We ran PBE+D3(BJ) on Cd2Hg2Cl3I5 (Pmm2) (+3% biaxial strain in the (001) plane) and found that its longest distance from Cd to its first shell of neighbours is 2.822 Å and its strain normal to the (001) plane is -5.919 %.

We ran PBEsol on RbYCdN2 (P222) (+1.2% biaxial strain in the (100) plane) and found that its longest distance from Cd to its first shell of neighbours is 2.377 Å and its strain normal to the (100) plane is -0.145 %.

We ran PBEsol on CdMn2ZnTe4 (Cm) (+1% biaxial strain in the (001) plane) and found that its longest distance from Cd to its first shell of neighbours is 2.820 Å and its strain normal to the (001) plane is -1.167 %.

We ran PBEsol on CdZnSSe (Pmc21) (-1.2% uniaxial strain along [010]) and found that its longest distance from Cd to its first shell of neighbours is 2.607 Å and its mean transverse strain is 0.409 %.

We ran PBEsol on Cd2HgS3 (Imm2) and found that its longest distance from Cd to its first shell of neighbours is 2.523 Å.

We ran LDA on PbCd3Se4 (Cm) (+2.4% biaxial strain in the (100) plane) and found that its longest distance from Cd to its first shell of neighbours is 2.812 Å and its strain normal to the (100) plane is -2.027 %.

When CdZnO2 (Cm) (-3% biaxial strain in the (001) plane) is calculated with PBE, the longest distance from Cd to its first shell of neighbours is 2.244 Å and the strain normal to the (001) plane is 3.424 %.

When Cd3ZnSe4 (Cm) (-2% biaxial strain in the (010) plane) is calculated with PBEsol, the longest distance from Cd to its first shell of neighbours is 2.634 Å and the strain normal to the (010) plane is 2.318 %.

We ran r²SCAN on CdGeAs2 (cadmium germanium arsenide) (Aem2) (+1.6% biaxial strain in the (100) plane) and found that its longest distance from Cd to its first shell of neighbours is 2.699 Å and its strain normal to the (100) plane is -1.097 %.

We ran LDA on CoCdSb2S2 (Pm) (-1% biaxial strain in the (001) plane) and found that its longest distance from Cd to its first shell of neighbours is 2.885 Å and its strain normal to the (001) plane is 0.818 %.

We ran r²SCAN on CdHgSTe (Pmm2) (-1% biaxial strain in the (001) plane) and found that its longest distance from Cd to its first shell of neighbours is 2.807 Å and its strain normal to the (001) plane is 1.474 %.

We ran LDA on Cd2HgF6 (Immm) (+1% biaxial strain in the (100) plane) and found that its longest distance from Cd to its first shell of neighbours is 2.322 Å and its strain normal to the (100) plane is -1.259 %.

We ran r²SCAN on Pb3CdS4 (Pmmm) (-1% biaxial strain in the (001) plane) and found that its longest distance from Cd to its first shell of neighbours is 2.915 Å and its strain normal to the (001) plane is 0.791 %.

When Cd2Mg2S3Te (Pmmm) is calculated with r²SCAN, the longest distance from Cd to its first shell of neighbours is 2.897 Å.

When orthorhombic cadmium metastannate is calculated with r²SCAN, the longest distance from Cd to its first shell of neighbours is 2.835 Å.

When NaCdSb (Pnma) (-2.4% biaxial strain in the (100) plane) is calculated with r²SCAN, the longest distance from Cd to its first shell of neighbours is 3.010 Å and the strain normal to the (100) plane is 1.624 %.

When CdZnTe2 (Cm) (-1.5% biaxial strain in the (001) plane) is calculated with r²SCAN, the longest distance from Cd to its first shell of neighbours is 2.836 Å and the strain normal to the (001) plane is 1.484 %.

When Mg2Cd2S3Se (Cmmm) (+1% biaxial strain in the (010) plane) is calculated with PBE, the longest distance from Cd to its first shell of neighbours is 2.749 Å and the strain normal to the (010) plane is -0.713 %.

When CdZrNi2In (Cmmm) (-1% uniaxial strain along [001]) is calculated with PBEsol, the longest distance from Cd to its first shell of neighbours is 2.719 Å.

We ran PBEsol on Cd3MgSn2O8 (Pm) (-2% biaxial strain in the (100) plane) and found that its longest distance from Cd to its first shell of neighbours is 2.433 Å and its strain normal to the (100) plane is 1.739 %.

When Cd2STe (Cm) (+3% biaxial strain in the (010) plane) is calculated with r²SCAN, the longest distance from Cd to its first shell of neighbours is 2.896 Å and the strain normal to the (010) plane is -2.575 %.

We ran PBE on ZnCdSn2O6 (Cm) (-0.75% uniaxial strain along [001]) and found that its longest distance from Cd to its first shell of neighbours is 2.338 Å.

We ran r²SCAN on MgCdZn2S4 (Amm2) (+3.6% biaxial strain in the (010) plane) and found that its longest distance from Cd to its first shell of neighbours is 2.559 Å and its strain normal to the (010) plane is -2.650 %.

When CdMg5Te6 (C2) (-1% uniaxial strain along [010]) is calculated with LDA, the longest distance from Cd to its first shell of neighbours is 2.807 Å and the mean transverse strain is 0.263 %.

When Cd3Se2Te (Cmc21) is calculated with PBEsol, the longest distance from Cd to its first shell of neighbours is 2.800 Å.

We ran PBEsol on Ni3Cd3Te4 (Pm) (-0.8% biaxial strain in the (010) plane) and found that its longest distance from Cd to its first shell of neighbours is 3.530 Å and its strain normal to the (010) plane is 0.589 %.

We ran PBEsol on CdSbSnBr (Pmmn) and found that its longest distance from Cd to its first shell of neighbours is 2.990 Å.

We ran PBE on Pb8Cd2S5Te5 (Cm) (+1% uniaxial strain along [100]) and found that its longest distance from Cd to its first shell of neighbours is 2.929 Å and its mean transverse strain is -0.158 %.

We ran PBEsol on Pt3Cd3Ga2 (Pmm2) (at 8 GPa) and found that its longest distance from Cd to its first shell of neighbours is 2.938 Å and its change in volume is -6.040 %.

We ran r²SCAN on CdHgTe2 (Pmc21) (+2.4% uniaxial strain along [100]) and found that its longest distance from Cd to its first shell of neighbours is 2.853 Å and its mean transverse strain is -0.830 %.

We ran rVV10 on CdSn5Se6 (Cmm2) (-0.5% uniaxial strain along [010]) and found that its longest distance from Cd to its first shell of neighbours is 2.731 Å and its mean transverse strain is 0.167 %.

When Mg2Cd2ZnHgTe6 (C2) (+1% biaxial strain in the (100) plane) is calculated with r²SCAN, the longest distance from Cd to its first shell of neighbours is 2.844 Å and the strain normal to the (100) plane is -1.310 %.